{"compound": "Eu1 Li1 S3 Tb1", "space_group": "C2/m, no. 12", "method": "r2SCAN", "total magnetization excluding the 4f moments of terbium [μB per formula unit]": 0.00}
{"compound": "Ce1 S1 Se2 Tb1", "space_group": "Cmcm, no. 63", "method": "r²SCAN+rVV10", "total magnetization excluding the 4f moments of terbium [μB per formula unit]": 1, "magnetic polarization J without the 4f moments of terbium [T]": 0.090}
{"compound": "Ce1 Na4 S8 Tb3", "space_group": "R-3m, no. 166", "method": "r2SCAN", "total magnetization excluding the 4f moments of terbium [μB per formula unit]": 1, "magnetic polarization J without the 4f moments of terbium [T]": 0.031}